DFT (r2SCAN) run on YAuIn2 in I4/mmm finished: unscreened plasma energy of free electrons = 5.00 eV, least unscreened plasma energy over polarisations = 4.02 eV, lowest plasmon = 11.71 eV, plasmonic quality −ε1/ε2 at 633 nm = 0.86, sunlight absorbed by an opaque piece = 29 %, daylight through a 10 nm film = 23 %
DFT (r2SCAN) run on PdHf₃ in Cmcm finished: unscreened plasma energy of free electrons = 2.50 eV, least unscreened plasma energy over polarisations = 2.05 eV, lowest plasmon = 14.89 eV, plasmonic quality −ε1/ε2 at 633 nm = 0.03, sunlight absorbed by an opaque piece = 41 %, daylight through a 10 nm film = 19 %
DFT (r2SCAN) run on In₆Au₂Sr in P4/mmm finished: unscreened plasma energy of free electrons = 6.42 eV, least unscreened plasma energy over polarisations = 4.28 eV, lowest plasmon = 11.31 eV, plasmonic quality −ε1/ε2 at 633 nm = 1.4, sunlight absorbed by an opaque piece = 18 %, daylight through a 10 nm film = 18 %
DFT (r2SCAN) run on MnMgLaSi₂ in I4̄m2 finished: unscreened plasma energy of free electrons = 3.16 eV, least unscreened plasma energy over polarisations = 2.94 eV, lowest plasmon = 14.17 eV, sunlight absorbed by an opaque piece = 50 %, daylight through a 10 nm film = 27 %, width of hyperbolic range = 0.00 eV
DFT (r2SCAN) run on AlV₃B₄ in Pmmm finished: unscreened plasma energy of free electrons = 3.72 eV, least unscreened plasma energy over polarisations = 2.55 eV, lowest plasmon = 22.98 eV, sunlight absorbed by an opaque piece = 47 %, daylight through a 10 nm film = 20 %, width of hyperbolic range = 0.00 eV
DFT (r2SCAN) run on SnIr₂Zr₂ in P4/mbm finished: unscreened plasma energy of free electrons = 3.12 eV, least unscreened plasma energy over polarisations = 2.83 eV, lowest plasmon = 15.37 eV, sunlight absorbed by an opaque piece = 41 %, daylight through a 10 nm film = 21 %, width of hyperbolic range = 0.00 eV
DFT (r2SCAN) run on InAu₂Te in P4/mmm finished: unscreened plasma energy of free electrons = 8.21 eV, least unscreened plasma energy over polarisations = 7.74 eV, lowest plasmon = 9.36 eV, plasmonic quality −ε1/ε2 at 633 nm = 0.55, sunlight absorbed by an opaque piece = 23 %, daylight through a 10 nm film = 15 %
DFT (r2SCAN) run on AlPt₂Ba₂ in C2/c finished: unscreened plasma energy of free electrons = 2.16 eV, least unscreened plasma energy over polarisations = 1.78 eV, lowest plasmon = 16.56 eV, plasmonic quality −ε1/ε2 at 633 nm = 0.37, sunlight absorbed by an opaque piece = 44 %, daylight through a 10 nm film = 36 %
r2SCAN+rVV10 run on BaSr2Pt in Cmcm finished: unscreened plasma energy of free electrons = 2.01 eV, least unscreened plasma energy over polarisations = 1.93 eV, lowest plasmon = 7.72 eV, plasmonic quality −ε1/ε2 at 633 nm = 0.51, sunlight absorbed by an opaque piece = 45 %, daylight through a 10 nm film = 49 %
r2SCAN+rVV10 run on BiCu2Se3 in C2/m finished: unscreened plasma energy of free electrons = 2.24 eV, least unscreened plasma energy over polarisations = 1.58 eV, lowest plasmon = 1.33 eV, width of clear window above plasmon = 0.00 eV, sunlight absorbed by an opaque piece = 63 %, daylight through a 10 nm film = 35 %
DFT (r2SCAN) run on AgOsTh₂ in P2₁/m finished: unscreened plasma energy of free electrons = 3.99 eV, least unscreened plasma energy over polarisations = 3.69 eV, lowest plasmon = 13.52 eV, sunlight absorbed by an opaque piece = 41 %, daylight through a 10 nm film = 22 %, width of hyperbolic range = 0.00 eV
DFT (r2SCAN) run on ZrCu4 in I4/m finished: unscreened plasma energy of free electrons = 4.05 eV, least unscreened plasma energy over polarisations = 3.68 eV, lowest plasmon = 14.35 eV, plasmonic quality −ε1/ε2 at 633 nm = 0.08, sunlight absorbed by an opaque piece = 42 %, daylight through a 10 nm film = 24 %
DFT (r2SCAN) run on Fe₄NbTi₃ in P4/mmm finished: unscreened plasma energy of free electrons = 5.08 eV, least unscreened plasma energy over polarisations = 4.82 eV, lowest plasmon = 15.59 eV, sunlight absorbed by an opaque piece = 42 %, daylight through a 10 nm film = 23 %, width of hyperbolic range = 0.00 eV
DFT (r2SCAN) run on D019 Al₃Ce finished: unscreened plasma energy of free electrons = 2.75 eV, least unscreened plasma energy over polarisations = 2.02 eV, lowest plasmon = 13.79 eV, plasmonic quality −ε1/ε2 at 633 nm = 0.17, sunlight absorbed by an opaque piece = 40 %, daylight through a 10 nm film = 21 % [expt.: Al3Ce (phase not stated): plasma energy 4 eV (10 K, Drude, unrenormalised, above coherence temperature, optical conductivity)]
DFT (r2SCAN) run on Nb₂TaB₆ in P6/mmm finished: unscreened plasma energy of free electrons = 8.49 eV, least unscreened plasma energy over polarisations = 8.39 eV, lowest plasmon = 23.46 eV, plasmonic quality −ε1/ε2 at 633 nm = 0.74, sunlight absorbed by an opaque piece = 24 %, daylight through a 10 nm film = 23 %
DFT (r2SCAN) run on Pt₃ZrMg₂ in P3̄m1 finished: unscreened plasma energy of free electrons = 5.46 eV, lowest plasmon = 12.88 eV, plasmonic quality −ε1/ε2 at 633 nm = 0.96, sunlight absorbed by an opaque piece = 31 %, daylight through a 10 nm film = 43 %, width of hyperbolic range = 0.00 eV